Heusler MnRh2Ge(110) slab (No. 225), 4.3 Å film by PW91 → DOS near E_F (about ±0.2 eV) 0.608 states/eV per atom, electron spin polarization in an energy window around E_F 18.18 %, largest atomic spin magnetic moment 4.129 Bohr magnetons
Ru2PtNi(110) slab (No. 47), 8.7 Å film by optB88-vdW → DOS near E_F (about ±0.2 eV) 1.685 states/eV per atom
TiIrO4 (Cmmm), (100) surface, 9.6 Å film by PBEsol → DOS near E_F (about ±0.2 eV) 0.626 states/eV per atom
PdAs2 (I4/mmm), sheet, 2 layers by PBE+D3(BJ) (remark: doubtful) → DOS near E_F (about ±0.2 eV) 0.390 states/eV per atom
TiVCo2Si2(100) slab (No. 31), 7.2 Å film by LDA → DOS near E_F (about ±0.2 eV) 1.186 states/eV per atom
NbSTe (No. 160), free-standing 2D crystal, 3 layers by PBE+D3(BJ) → DOS near E_F (about ±0.2 eV) 1.072 states/eV per atom
Cu3Au-type MnPt3(111) slab, 4.5 Å film by PBEsol → DOS near E_F (about ±0.2 eV) 1.133 states/eV per atom, electron spin polarization in an energy window around E_F 3.74 %, largest atomic spin magnetic moment 3.926 Bohr magnetons
PtNiGeSi (No. 11) by PBEsol → DOS near E_F (about ±0.2 eV) 0.372 states/eV per atom
CrTiZrN3 (Imm2), (010) surface, 4.4 Å film by r2SCAN → DOS near E_F (about ±0.2 eV) 0.312 states/eV per atom, electron spin polarization in an energy window around E_F -40.69 %, largest atomic spin magnetic moment 3.130 Bohr magnetons
ZrSnSe4 (No. 10) by r2SCAN → DOS near E_F (about ±0.2 eV) 0.165 states/eV per atom
θ-CuGa2 (No. 123) by rSCAN → DOS near E_F (about ±0.2 eV) 0.230 states/eV per atom, ⟨v_F⟩ 11.90 10⁵ m/s
TaGa2Al(100) slab (No. 119), 3.8 Å film by PBEsol → DOS near E_F (about ±0.2 eV) 0.630 states/eV per atom
TaRuN(100) slab (No. 129), 4.5 Å film by r2SCAN → DOS near E_F (about ±0.2 eV) 0.896 states/eV per atom
ruthenium (Ru) (No. 225), (110) face, 9.4 Å film by PBEsol → DOS near E_F (about ±0.2 eV) 1.396 states/eV per atom
VIr3 (Pm-3m) by rev-vdW-DF2 → DOS near E_F (about ±0.2 eV) 0.566 states/eV per atom, ⟨v_F⟩ 4.652 10⁵ m/s
L12 MnZn3 by optB86b-vdW (remark: not the ground state) → DOS near E_F (about ±0.2 eV) 0.592 states/eV per atom, ⟨v_F⟩ 4.691 10⁵ m/s, electron spin polarization in an energy window around E_F -26.20 %, largest atomic spin magnetic moment 2.780 Bohr magnetons [observed: MnZn3 (α): ordered moment = 2.5 μB (for Mn, neutron diffraction)]
ordered Ta0.25Nb0.75(110) slab (No. 225), 11.7 Å film by PBEsol → DOS near E_F (about ±0.2 eV) 1.446 states/eV per atom
TiS (P-6m2), (11-20) surface, 4.9 Å film by BLYP → DOS near E_F (about ±0.2 eV) 1.058 states/eV per atom
ordered TaAs0.5P0.5(010) slab (No. 44), 5.1 Å film by PBEsol → DOS near E_F (about ±0.2 eV) 0.805 states/eV per atom
ReSSe (No. 164), free-standing 2D crystal, 4 layers by PBE+D3(BJ) → DOS near E_F (about ±0.2 eV) 0.613 states/eV per atom
ζ-Nb4C3(11-20) slab, 6.2 Å film by PBE → DOS near E_F (about ±0.2 eV) 0.632 states/eV per atom
IrNiGeSi(100) slab (No. 31), 7.1 Å film by PBE → DOS near E_F (about ±0.2 eV) 0.538 states/eV per atom
ordered W0.5Mo0.5 (No. 74) by LDA → DOS near E_F (about ±0.2 eV) 0.540 states/eV per atom, ⟨v_F⟩ 7.184 10⁵ m/s
L12 TaCo3 (Pm-3m), (111) surface, 6.2 Å film by WC → DOS near E_F (about ±0.2 eV) 1.750 states/eV per atom
WPtNi (No. 44) by PBEsol → DOS near E_F (about ±0.2 eV) 0.582 states/eV per atom, ⟨v_F⟩ 4.562 10⁵ m/s
Au2InGa2(0001) slab (No. 194), 6.4 Å film by PBEsol → DOS near E_F (about ±0.2 eV) 0.334 states/eV per atom
titanium monosilicide (TiSi) (No. 65), (010) face, 6.2 Å film by r2SCAN → DOS near E_F (about ±0.2 eV) 0.669 states/eV per atom
rutile VO2 (P42/mnm), (001) surface, 4.3 Å film by PBE → DOS near E_F (about ±0.2 eV) 0.348 states/eV per atom, electron spin polarization in an energy window around E_F 98.84 %, largest atomic spin magnetic moment 0.643 Bohr magnetons
AuGa(001) slab (No. 62), 6.3 Å film by PBE → DOS near E_F (about ±0.2 eV) 0.334 states/eV per atom
MnFeNi2(110) slab (No. 47), 8.0 Å film by PBEsol (remark: not the ground state) → DOS near E_F (about ±0.2 eV) 1.186 states/eV per atom, electron spin polarization in an energy window around E_F -17.79 %, largest atomic spin magnetic moment 3.448 Bohr magnetons
HfVSe2Te2 (No. 6) by PBE+D3(BJ) → DOS near E_F (about ±0.2 eV) 0.475 states/eV per atom, electron spin polarization in an energy window around E_F 59.50 %, largest atomic spin magnetic moment 1.396 Bohr magnetons
Ni2CuSn (No. 40) by PBE → DOS near E_F (about ±0.2 eV) 0.615 states/eV per atom